Computed values

Mg7Zn (P-6m2)
functional: MACE-MPA-0 (machine-learned potential)
energy of mixing from Zn and Mg in the P63/mmc structure: -4.084 meV/atom

ordered Mg₀.₅Zn₀.₅ (Pmma, #51)
functional: DFT (r2SCAN)
remark: doubtful: the cell and its end members may not have kept one structure
energy of mixing from Zn and Mg in the P63/mmc structure: -82.68 meV/atom